Within r2SCAN+rVV10, the removal of one surface atom as SiCl(g) on 4H-SiC(0001):H (1 ML H on the top Si layer) after substitution of 1.0 H nm⁻² by Cl (simulation cell with a 0.98 nm² cross-section parallel to the surface) (remark: not checked against measurements; an upper bound; on the hexagonally stacked one of this polytype's two terraces) is found to have a lowest-energy removal cost among the sites examined, any ligands taken off the surface of 9.52 eV. Within LC-ωPBE-D3(BJ)/SMD//B3LYP-D4, breaking of the Ga–As bond in the GaAs model compound Ga(OH)<sub>2</sub>(H<sub>2</sub>O)-AsH<sub>2</sub> by ethanoic acid under aqueous conditions (extra explicit waters: 3, etchant: 1 M, path: new group binds to the metal first) (remark: this method missed its lab check; in ωB97M-V/SMD it lies below a neighboring minimum, so is no barrier from that side; includes the metal's uptake of water; the metal may hold too few waters) is found to have a Gibbs free energy of the first transition state (Ga-O bond formation and H transfer) relative to the separated reactants at 25 °C of -9.4 kJ mol⁻¹. An In atom (bonded to 5 O at 2.10 to 2.29 Å) in amorphous In-Ga-Zn oxide (In:Ga:Zn = 1:3:6) (defect-free, quenched sample 7) was studied in HSE06 on r2SCAN geometries (remark: such values missed their lab check, which had only other elements; a learned potential made the glass), where its ¹¹⁵In quadrupolar coupling constant C_Q equals 164 MHz. Within rev-vdW-DF2, the reaction SiHCl3* → SiCl3* + H* on Co/Si-terminated CoSi(100) precovered with 13.7 Si per nm² (1.17 nm² cell) (remark: this method missed its lab check on clean surfaces' barriers; it binds differently on the clean surface; the clean surface's value is doubtful) is found to have an E<sub>TS</sub>(covered) − E<sub>TS</sub>(clean), both relative to the gas phase of 1.41 eV. The ligand transfer F* + HBr → Br* + HF, which hands Br to a top La atom (originally bonded to 9 F) on LaF3(0001) (1.33 nm² cell) was studied in r2SCAN+rVV10 (remark: this method missed its lab check on barriers; a lower path may exist; a more strongly bound state lies off this path), where its effective barrier including desorption, defined as the largest rise from any state to a later state equals 0.57 eV. Within r2SCAN+rVV10, the etch step (*Ge)(*GeF)GeF2 + H(g) → (*GeF)GeHF2 + *Ge• (H• breaking the Ge-Ge back bond; once the site has reacted with 1 F2) on Ge(110):F with one F per top Ge (simulation cell with a 1.36 nm² cross-section parallel to the surface) is found to have a d(Ge–H) of the new bond in the product of 1.51 Å. The band of the Si-N stretch of NH2 bonded to Si (mixed with the motion of the slab's own bonds; the higher in wavenumber of 2 such; 4 modes per cell) at the reacting site before the step N-H* + SiMe3(NMe2) → N-SiMe3* + HNMe2 on a-Si<sub>3</sub>N<sub>4</sub> surface model with NH<sub>2</sub> and NH terminations (areal densities of 4.3 and 4.3 nm⁻², respectively) (cell covering 1.2 square nanometres) was studied in DFT (PBEsol) (remark: not checked against measurements; one small patch, and a learned potential made the glass), where its I<sub>IR</sub> per cell (E ⊥ surface) equals 47 km/mol. Within DD-r2SCAN, a Be–Be defect pair (Be<sub>Ga</sub>–Be<sub>Ga</sub>) in wurtzite GaN (ground-state configuration in each charge state) (remark: not checked against measurements) is found to have an Ω<sub>rel</sub> for q = -1 with E<sub>F</sub> at the valence-band maximum of -9.9 Å^3, a defect relaxation volume in charge state -1 at E<sub>F</sub> = E<sub>CBM</sub> of -15.9 Å^3, a rate of change of the formation energy with equibiaxial tensile strain in (001), charge -1, Fermi level at the top of the valence band of 282 meV/%, a dE_f/dε for uniaxial stress ∥ [100] (ε > 0 in tension, q = -1, E<sub>F</sub> = E<sub>VBM</sub>, min. over orientations) of 93 meV/% and a formation energy change per unit tensile strain under [100] uniaxial stress, highest value over orientations, q = -1, E<sub>F</sub> at the valence band maximum of 98 meV/%. Within HISS, an Ag–vacancy defect pair (Ag<sub>Zn</sub>–V<sub>Zn</sub>) in zincite (ZnO) (spin magnetic moments of 1 and 0 μB in charge states -2 and -3, respectively) (remark: the pair isn't bound at some charges; an unsure charge correction; such values missed their lab check) is found to have a vertical absorption energy for exciting an electron from the defect at charge -3 to the conduction band of 2.02 eV and a vertical emission energy for radiative hole capture at charge state -3 of 1.44 eV. An N atom (in C9H17N2Zr; bonded to 2 C and Zr; one of 2 alike) of the adsorbed product of the step Si-H* + ZrCp(NMe2)3 → Si-Zr(C5H5)(NMe2)2* + HNMe2 on Si<sub>0.5</sub>Ge<sub>0.5</sub>(100)(2×1) surface with one hydrogen atom bonded to each end of every dimer (0.82 nm⁻² coverage) was studied in PBEsol ΔSCF on r2SCAN+rVV10 geometries (remark: not checked against measurements; one random arrangement of the alloy; the product may have lower forms), where its N 1s chemical shift relative to N bonded to 2 C and Zr in gaseous cyclopentadienyltris(dimethylamido)zirconium, averaged over 3 such atoms equals -0.15 eV. Within HSE06 on r2SCAN geometries, an O atom (bonded to 4 In at 2.08 to 2.30 Å) in amorphous In-Zn oxide (In:Zn = 5:1) (defect-free, quenched sample 5) (remark: such values missed their lab check; a learned potential made the glass) is found to have a ¹⁷O NMR quadrupolar coupling parameter C_Q of 1.76 MHz. an As dangling bond (backed by two Ga and one In) near the interface of Al2O3 on In0.5Ga0.5As(110) (1.1 Å into the In0.5Ga0.5As from interface 2, the lower (110) face of In0.5Ga0.5As against Al2O3, total charge -1, reaction: As-H + H in a bond of the channel → bare As + H2) was studied in HISS (remark: one path at one site in one model; the bonds that change differ from those named; the reactants have a lower arrangement; not checked against measurements), where its barrier for the forward reaction equals 0.71 eV. interstitial N at the coincidence interface of tetragonal MoSi2(110) with β-Si3N4(0001) (Γ = 1/0.53 atoms/nm², 3:1 interface supercell, twisted by 29.9°, Si<sub>3</sub>N<sub>4</sub> lattice strained 3.1% and 2.8%) was studied in DFT (r2SCAN) (remark: this method missed its lab check; an idealized interface, with no sites tried inside the Si3N4; the fracture surfaces are metastable; holds only for this coverage, as the guest rebuilds the face; includes a transfer of charge that parted faces wouldn't have), where its Δ(2γ_int) per solute atom in the Rice-Wang model, solute on the Si<sub>3</sub>N<sub>4</sub> fracture surface (negative = embrittling) equals 2.10 eV and its solute effect on work of separation, ΔW<sub>sep</sub> per unit area, solute on the Si<sub>3</sub>N<sub>4</sub> cleavage surface equals 0.63 J m-2. Within RPBE, diffusion of the pair of substitutional Sn and a vacancy on Si sites along the (011) twin boundary in C54 TiSi2 (in the a<b<c setting) (remark: not checked against measurements) is found to have a migration energy along [100] of 1.68 eV, a migration energy along [01-1] of 1.65 eV, a migration barrier along the easiest direction, referenced to bulk of 0.82 eV and a migration barrier in the easiest direction minus the bulk's, plus the segregation energy of -0.21 eV. Within r2SCAN+rVV10, the reaction Hf-O + HCl → Hf-Cl + H-O of one molecule with one Hf-O bond in a-Hf<sub>2</sub>Si<sub>2</sub>O<sub>5</sub>N<sub>2</sub> (one typical bond, r = 1.97 Å, θ(Hf–O–Hf) = 132°, nearest neighbors of attacked Hf: 4 O and 2 N, of leaving O: 2 Hf) (remark: this method missed its lab check on reaction energies; a learned potential made the glass; other bonds change too; the search is unsure in glasses with a metal; the molecule falls apart with no barrier; the attacked bond doesn't fully break) is found to have an energy of the product minus that of the free molecule plus the empty glass of 0.33 eV. Within DFT (r2SCAN), H diffusion along the Σ13 (320)[001] symmetric tilt grain boundary in fcc Cu (remark: this method missed its lab check) is found to have a ΔE<sub>sub</sub> of H relative to the most stable H state there of 0.27 eV and a ΔE(H_i) relative to the most stable H state there of 0.00 eV. The etch step (*CH2)SiF(CH3)2 + HF(g) → *CH3 + SiF2(CH3)2(g) (HF breaking the last Si-C back bond) on α-cristobalite SiO2(101) with 4.9 single silanols per nm² (1.63 nm² cell) was studied in rev-vdW-DF2//r2SCAN+rVV10 (remark: r2SCAN+rVV10 missed its lab check on barriers), where its forward barrier from the adsorbed state equals 1.47 eV, its E<sub>TS</sub> (relative to separated reactants) equals 1.13 eV and its E<sub>a</sub>,rev (from adsorbed products) equals 2.59 eV. Within RPBE on r2SCAN+rVV10 geometries, a shorted capacitor of polar (Pca21) Hf0.5Zr0.5O2 (001) between Ru(0001) electrodes (8 cation planes thick, ordered alloy, hcp Ru strained to fit the film, abrupt single-domain model, polarization counted from cubic fluorite) (remark: not checked against measurements; the electrode is strained by up to 5.9%) is found to have an out-of-plane electric field in the film (negative when opposite to the polarization) of 2.6 MV/cm. NH<sub>2</sub>NH* on Ir(111) with C5H5 preadsorbed at 1.9 nm⁻² (1.61 nm² of surface per periodic cell) was studied in rev-vdW-DF2 (remark: this method missed its lab check on clean surfaces; the layer has a lower arrangement that the search missed; the clean surface's cell may differ in width), where its ΔE<sub>ads</sub> relative to the clean surface (positive = weaker adsorption) equals 0.45 eV. O diffusion along the coincidence interface of Ru(0001) with N-terminated WC-type TaN(0001) (periodic interface cell with 16:13 surface cells, 13.9° between the lattices, TaN strain 2.2% × 2.2%) was studied in RPBE (remark: the same calculation in r2SCAN missed its lab check; an idealized interface), where its oxygen interstitial migration energy in the [2-1-10] direction equals 1.11 eV and its oxygen interstitial migration energy in the [01-10] direction equals 1.11 eV. Within ωB97M-V/SMD//B3LYP-D4 with 12 explicit outer waters and a learned potential's vibrations, the aqueous conversion of [AsO3(H3SiO4)]²⁻ (tetrahedral, singlet, ligand bound by 1 O, protonated at O ×3) to [AsO2(H2SiO4)(OH)]²⁻ (tetrahedral, singlet, ligand bound by 1 O, protonated at O ×2) (balanced by liquid water; ligand, in any protonation state: silicate) (remark: not checked against measurements; unsure by about 10 kJ/mol) is found to have a ΔG°(25 °C) of 15.0 kJ mol⁻¹. Within hybrid DFT (HSE06), Ga on Zr's site next to a vacancy of O in monoclinic ZrO2 (space group P21/c) (charge 0, spin 1/2, on the O site with 3 Zr at a mean 2.09 Å, about C1 symmetry, nucleus: O with 1 Ga at 2.01 Å and 2 Zr at 2.04 to 2.07 Å, 3.67 Å from the atom with the most spin) (remark: this charge is never the stable one) is found to have a smallest-magnitude principal value of the ¹⁷O hyperfine tensor of -17.0 MHz, a ¹⁷O principal hyperfine coupling constant (middle by magnitude) of -17.3 MHz, a principal component of A(¹⁷O) with the largest absolute value of -27.9 MHz and a core-polarization contribution to the ¹⁷O isotropic hyperfine coupling constant of 2.48 MHz. Within DFT (PBEsol), an isolated B adatom on Ru(10-10) is found to have a d(ad–Ru), shortest, most stable site of 2.05 Å, a vertical adatom height in the most favourable adsorption site, referenced to the clean surface's outermost atom of 0.77 Å, a q<sub>Bader</sub> at the most stable adsorption site of -0.07 e and an adatom spin moment magnitude (Hirshfeld) at the preferred adsorption site of 0.00 μ_B. monolayer boron phosphide on a polar monolayer of α-In2Se3-type Ga2S3 (2×2 on √3×√3 cells, rotated by 30°, the polar layer strained to fit, the polar layer's dipole towards boron phosphide, which lies on its fourfold side) was studied in rev-vdW-DF2 (remark: not checked against measurements; this method probably binds layers somewhat too strongly), where its interlayer binding energy per unit area equals 14.86 meV Å⁻². the reaction Mo(N(CH3)2)4(g) + 2 SiH4(g) → MoSi2(s) + 4 HN(CH3)2(g) + 2 H2(g) was studied in r2SCAN+rVV10//rev-vdW-DF2 (remark: this method missed its lab check, putting depositions too far uphill), where its ΔE<sub>rxn</sub> (electronic) equals -3.63 eV, its reaction free energy at 200 °C with each gas at 1 bar equals -5.23 eV, its reaction free energy at 300 °C with each gas at 1 bar equals -5.61 eV and its reaction free energy at 400 °C with each gas at 1 bar equals -6.00 eV. Cr on Al's site in wurtzite AlN (space group P63mc) (charge -1, 4 unpaired electrons, no free-carrier scattering, 1e20 defects/cm³, 300 K, relaxation-time approximation) was studied in r2SCAN + T-matrix and Boltzmann transport (remark: this method missed its lab check on dopants that give free carriers; the defect's scattering is probably a little low; leaves out scattering by the defect's spin or reorientation), where its phonon frequency at 50% cumulative lattice thermal conductivity equals 5.6 THz and its phonon MFP at 50% thermal conductivity accumulation equals 86 nm. Within DD-PBE0 on HSE06 geometries, a C–Zn defect pair (C<sub>Al</sub>–Zn<sub>Al</sub>) in α-Al<sub>2</sub>O<sub>3</sub> (space group R-3c) (charge +1, spin 1/2, about C1 symmetry, nucleus: Zn with 5 O at 1.93 to 2.14 Å, part of the defect, 1.94 Å from the atom with the most spin) is found to have a ⁶⁷Zn quadrupolar coupling constant C<sub>Q</sub> of 18.5 MHz and an atomic spin population (Voronoi partitioning) of 0.012 electrons. Within r2SCAN+rVV10, the reaction C2H5* → H* + C2H4(g) (β-hydride elimination; the group's β H atom goes to a surface Sb atom that is three or more bonds from its site) at two bonded surface atoms (Ga-C2H5 and bare Sb) on otherwise clean GaSb(110) (1.58 nm² cell) is found to have a new H-Sb bond length in the product of 1.70 Å. Within DFT (r2SCAN), InSb (F-43m) at a substitutional Si doping level of 2.3×10²⁰ cm⁻³ (Sb-site dopant fraction x = 1.56%) (neutral dopant repeated periodically, cell clamped at the dopant-free r2SCAN+rVV10 lattice, SO coupling ignored) (remark: not checked against measurements) is found to have a hole Fermi energy (E<sub>v</sub> − E<sub>F</sub>) with the acceptors replaced by host atoms and their holes compensated by jellium of 0.127 eV. Within DD-RSH-CAM, a Co interstitial defect (Co<sub>i</sub>) in CuAu-ordered GaAlAs<sub>2</sub> (alloy with ordered site occupancies) (remark: a lower state may be missing; a further charge may be stable; this method missed its lab check) is found to have a highest stable charge q of 2 e and a minimum stable charge q<sub>min</sub> of 0.00 e. A Ga atom (bonded to 4 O; 3.27 Å from the defect) at interstitial H (charge -1; as H on metal; nearest metals Ga at 1.6 Å, In at 2.3 Å, Ga at 3.0 Å, In at 3.1 Å and Ga at 3.2 Å) in indium gallium oxide (amorphous, 1 In per 5 Ga) was studied in LAK on r2SCAN geometries (remark: such values missed their lab check; a learned potential made the glass; usually not the lowest form at this charge; the sign means little, as η is near 1), where its quadrupole interaction constant C_Q of the ⁷¹Ga nucleus equals 13.3 MHz. Within RPBE//r2SCAN+rVV10, the reaction Hf* + 4 F* + 4 C2H6(g) → Hf(C2H5)4(g) + 4 HF(g) at the added Hf atom (originally bonded to 6 F) on HfF4(100) with one added HfF4 unit (1.52 nm² cell) (remark: r2SCAN+rVV10 missed its lab check on which materials etch) is found to have a ΔE<sub>overall</sub> per atom removed of 10.02 eV.